Crystal  Space group  System  Functional  a [Å]  Cell parameter along the c axis [Å]  ⟨d⟩ from the doped site to its 12 NNs [Å]  Relative change in volume per atom [%]
tetragonal Cu3Zn  I4/mmm  Au substituting for Cu (site 2 of 2), 1 in 24  r2SCAN  3.616  7.421  2.642  1.837